DFT results

Calculations on Cs2La2PaSe6 in C2/m with r2SCAN+rVV10 yield an electron density of states mass of 5.3 m_e, an effective density of conduction states at 300 K of 3.1e+20 per cm³, a distance to the next conduction band of its spin of 0.00 eV, a distance to the conduction bottom of the other spin of 0.08 eV, a hole density of states mass of 13 m_e and an effective density of valence states at 300 K of 1.2e+21 per cm³.

With r2SCAN+rVV10, we obtain for InSiAs in Imm2 an electron density of states mass of 0.66 m_e, an effective density of conduction states at 300 K of 1.3e+19 per cm³, a distance to the next conduction band of 0.32 eV, a hole mass of 0.24 m_e, a hole density of states mass of 0.43 m_e and an effective density of valence states at 300 K of 7.1e+18 per cm³.

Calculations on In$_{2}$AuCuS$_{4}$ in Fmm2 with r2SCAN yield an electron density of states mass of 0.24 m_e, an effective density of conduction states at 300 K of 2.9e+18 per cm³, a distance to the next conduction band of 1.57 eV, a hole mass of 1.9 m_e, a hole density of states mass of 2.5 m_e and an effective density of valence states at 300 K of 9.9e+19 per cm³.

With r2SCAN+rVV10, we obtain for SnCuBiSe$_{3}$ in P2$_{1}$/m an electron density of states mass of 1.1 m_e, an effective density of conduction states at 300 K of 2.9e+19 per cm³, a distance to the next conduction band of 0.00 eV, a hole mass of 0.38 m_e, a hole density of states mass of 1.9 m_e and an effective density of valence states at 300 K of 6.6e+19 per cm³.

With r2SCAN+rVV10, we obtain for Bi$_{4}$GeTe$_{7}$ in P-3m1 an electron density of states mass of 0.71 m_e, an effective density of conduction states at 300 K of 1.5e+19 per cm³, a distance to the next conduction band of 0.01 eV, a hole mass of 0.27 m_e, a hole density of states mass of 0.31 m_e and an effective density of valence states at 300 K of 4.4e+18 per cm³.

Calculations on magnesium metavanadate (MgV$_{2}$O$_{6}$) in Amm2 with r2SCAN yield an electron density of states mass of 3.2 m_e, an effective density of conduction states at 300 K of 1.4e+20 per cm³, a distance to the next conduction band of 0.56 eV, a hole mass of 3.5 m_e, a hole density of states mass of 10 m_e and an effective density of valence states at 300 K of 8.2e+20 per cm³.

Calculations on C8H12ClN3O3S in P21 with r2SCAN+rVV10 yield an electron density of states mass of 9.7 m_e, an effective density of conduction states at 300 K of 7.6e+20 per cm³, a distance to the next conduction band of 0.00 eV, a hole mass of 5.8 m_e, a hole density of states mass of 6.8 m_e and an effective density of valence states at 300 K of 4.4e+20 per cm³.

With r2SCAN+rVV10, we obtain for BiRb$_{2}$Cs$_{4}$Sb in P-6m2 an electron density of states mass of 0.18 m_e, an effective density of conduction states at 300 K of 1.9e+18 per cm³, a distance to the next conduction band of 1.63 eV, a hole mass of 1.8 m_e, a hole density of states mass of 3.3 m_e and an effective density of valence states at 300 K of 1.5e+20 per cm³.

Calculations on CuLaSe$_{2}$ in P2$_{1}$/c with r2SCAN yield an electron density of states mass of 0.53 m_e, an effective density of conduction states at 300 K of 9.8e+18 per cm³, a distance to the next conduction band of 0.71 eV, a hole mass of 0.49 m_e, a hole density of states mass of 0.67 m_e and an effective density of valence states at 300 K of 1.4e+19 per cm³.

Calculations on PdCuBiTe$_{3}$ in P2$_{1}$2$_{1}$2$_{1}$ with r2SCAN+rVV10 yield an electron density of states mass of 0.62 m_e, an effective density of conduction states at 300 K of 1.2e+19 per cm³, a distance to the next conduction band of 0.00 eV, a hole mass of 0.78 m_e, a hole density of states mass of 3.1 m_e and an effective density of valence states at 300 K of 1.4e+20 per cm³.

Calculations on Fe$_{10}$OF$_{19}$ in Amm2 with r2SCAN+U yield an electron density of states mass of 5.8 m_e, an effective density of conduction states at 300 K of 3.5e+20 per cm³, a distance to the next conduction band of its spin of 0.00 eV, a distance to the conduction bottom of the other spin of 2.23 eV, a hole mass of 24 m_e and a hole density of states mass of 8.0 m_e.

With r2SCAN, we obtain for Ga$_{2}$MgF$_{6}$ in C2/c an electron density of states mass of 0.75 m_e, an effective density of conduction states at 300 K of 1.6e+19 per cm³, a distance to the next conduction band of 1.13 eV, a hole mass of 1.8 m_e, a hole density of states mass of 3.7 m_e and an effective density of valence states at 300 K of 1.8e+20 per cm³.

Calculations on SnMg$_{4}$S$_{6}$ in Cc with r2SCAN yield an electron density of states mass of 0.45 m_e, an effective density of conduction states at 300 K of 7.6e+18 per cm³, a distance to the next conduction band of 0.75 eV, a hole mass of 1.4 m_e, a hole density of states mass of 2.0 m_e and an effective density of valence states at 300 K of 6.9e+19 per cm³.

Calculations on CrO$_{3}$H$_{3}$ in R-3 with r2SCAN+U yield an electron density of states mass of 2.6 m_e, an effective density of conduction states at 300 K of 1.1e+20 per cm³, a distance to the next conduction band of its spin of 0.00 eV, a distance to the conduction bottom of the other spin of 0.96 eV, a hole mass of 8.3 m_e and a hole density of states mass of 8.5 m_e.

With r2SCAN, we obtain for Na2Mg2BiP in P4mm an electron density of states mass of 0.18 m_e, an effective density of conduction states at 300 K of 2e+18 per cm³, a distance to the next conduction band of 0.92 eV, a hole mass of 0.45 m_e, a hole density of states mass of 5.2 m_e and an effective density of valence states at 300 K of 3e+20 per cm³.

Calculations on ZnUSbO6 in P-31c with r2SCAN+U yield an electron density of states mass of 2.2 m_e, an effective density of conduction states at 300 K of 8.2e+19 per cm³, a distance to the next conduction band of its spin of 0.31 eV, a hole density of states mass of 24 m_e, an effective density of valence states at 300 K of 2.9e+21 per cm³ and a distance to the next valence band of its spin of 0.50 eV.

With r2SCAN, we obtain for potassium tetrafluoroaurate(III) (KAuF$_{4}$) in I4/mcm an electron density of states mass of 7.4 m_e, an effective density of conduction states at 300 K of 5e+20 per cm³, a distance to the next conduction band of 0.04 eV, a hole mass of 5.5 m_e, a hole density of states mass of 10 m_e and an effective density of valence states at 300 K of 8.2e+20 per cm³.

Calculations on EuBaI$_{2}$F$_{2}$ in P4mm with r2SCAN+rVV10 yield an electron density of states mass of 0.46 m_e, an effective density of conduction states at 300 K of 7.9e+18 per cm³, a distance to the next conduction band of its spin of 0.00 eV, a distance to the conduction bottom of the other spin of 0.08 eV, a hole density of states mass of 34 m_e and an effective density of valence states at 300 K of 4.9e+21 per cm³.

With r2SCAN, we obtain for Gd2OS2 in P21/c an electron density of states mass of 5.9 m_e, an effective density of conduction states at 300 K of 3.6e+20 per cm³, a distance to the next conduction band of its spin of 0.00 eV, a hole mass of 1.1 m_e, a hole density of states mass of 1.5 m_e and an effective density of valence states at 300 K of 4.7e+19 per cm³.

With r2SCAN+rVV10, we obtain for C$_{11}$H$_{14}$N$_{2}$O$_{7}$S in P2$_{1}$ an electron density of states mass of 13 m_e, an effective density of conduction states at 300 K of 1.2e+21 per cm³, a distance to the next conduction band of 0.00 eV, a hole mass of 34 m_e, a hole density of states mass of 21 m_e and an effective density of valence states at 300 K of 2.4e+21 per cm³.

With r2SCAN+U, we obtain for Ni$_{7}$Ba$_{2}$F$_{18}$ in P-1 an electron density of states mass of 13 m_e, an effective density of conduction states at 300 K of 1.2e+21 per cm³, a distance to the next conduction band of its spin of 0.03 eV, a distance to the conduction bottom of the other spin of 0.27 eV, a hole mass of 18 m_e and a hole density of states mass of 12 m_e.

With r2SCAN+rVV10, we obtain for Bi2Ge2Se5 in P-3m1 an electron density of states mass of 0.24 m_e, an effective density of conduction states at 300 K of 2.9e+18 per cm³, a distance to the next conduction band of 0.53 eV, a hole mass of 0.31 m_e, a hole density of states mass of 0.45 m_e and an effective density of valence states at 300 K of 7.7e+18 per cm³.

Calculations on orthorhombic Ra2YCu2CoO7 in Pmmm with r2SCAN+U yield an electron density of states mass of 2.1 m_e, an effective density of conduction states at 300 K of 7.4e+19 per cm³, a distance to the next conduction band of its spin of 0.01 eV, a hole mass of 0.59 m_e, a hole density of states mass of 2.9 m_e and an effective density of valence states at 300 K of 1.2e+20 per cm³.

With r2SCAN+rVV10, we obtain for Au$_{2}$BaTe$_{2}$S$_{6}$ in P-1 an electron density of states mass of 2.5 m_e, an effective density of conduction states at 300 K of 9.9e+19 per cm³, a distance to the next conduction band of 0.30 eV, a hole mass of 1.4 m_e, a hole density of states mass of 2.5 m_e and an effective density of valence states at 300 K of 9.8e+19 per cm³.

With r2SCAN+rVV10, we obtain for C$_{7}$H$_{4}$CuN$_{4}$O$_{3}$ in P-1 an electron density of states mass of 15 m_e, an effective density of conduction states at 300 K of 1.4e+21 per cm³, a distance to the next conduction band of its spin of 0.00 eV, a distance to the conduction bottom of the other spin of 2.29 eV, a hole mass of 4.8 m_e and a hole density of states mass of 3.1 m_e.

With r2SCAN+rVV10, we obtain for C$_{12}$H$_{16}$Br$_{2}$N$_{4}$NiO$_{4}$ in P2$_{1}$/c an electron density of states mass of 5.4 m_e, an effective density of conduction states at 300 K of 3.1e+20 per cm³, a distance to the next conduction band of its spin of 0.00 eV, a distance to the conduction bottom of the other spin of 0.01 eV, a hole density of states mass of 15 m_e and an effective density of valence states at 300 K of 1.5e+21 per cm³.

With r2SCAN, we obtain for K2AuO2 in I4/mmm an electron density of states mass of 10 m_e, an effective density of conduction states at 300 K of 8.3e+20 per cm³, a distance to the next conduction band of its spin of 2.61 eV, a hole mass of 5.5 m_e, a hole density of states mass of 5.1 m_e and an effective density of valence states at 300 K of 2.9e+20 per cm³.

With r2SCAN, we obtain for WZnCa$_{2}$O$_{6}$ in C2/m an electron density of states mass of 4.3 m_e, an effective density of conduction states at 300 K of 2.3e+20 per cm³, a distance to the next conduction band of 0.06 eV, a hole mass of 0.90 m_e, a hole density of states mass of 1.6 m_e and an effective density of valence states at 300 K of 5.3e+19 per cm³.

With r2SCAN+rVV10, we obtain for CdK$_{2}$SbH in P2$_{1}$/m an electron density of states mass of 0.60 m_e, an effective density of conduction states at 300 K of 1.2e+19 per cm³, a distance to the next conduction band of 0.95 eV, a hole mass of 0.49 m_e, a hole density of states mass of 3.1 m_e and an effective density of valence states at 300 K of 1.4e+20 per cm³.

With r2SCAN, we obtain for RbSbAs$_{2}$O$_{8}$ in P-3 an electron density of states mass of 0.63 m_e, an effective density of conduction states at 300 K of 1.3e+19 per cm³, a distance to the next conduction band of 2.18 eV, a hole mass of 4.0 m_e, a hole density of states mass of 6.8 m_e and an effective density of valence states at 300 K of 4.5e+20 per cm³.

With r2SCAN+rVV10, we obtain for C$_{25}$H$_{25}$BrO$_{5}$ in P1 an electron density of states mass of 13 m_e, an effective density of conduction states at 300 K of 1.2e+21 per cm³, a distance to the next conduction band of 0.29 eV, a hole mass of 23 m_e, a hole density of states mass of 13 m_e and an effective density of valence states at 300 K of 1.1e+21 per cm³.

Calculations on In2ThSnTe4 in P2/m with r2SCAN+rVV10 yield an electron density of states mass of 2.5 m_e, an effective density of conduction states at 300 K of 9.8e+19 per cm³, a distance to the next conduction band of 0.16 eV, a hole mass of 0.24 m_e, a hole density of states mass of 0.39 m_e and an effective density of valence states at 300 K of 6.1e+18 per cm³.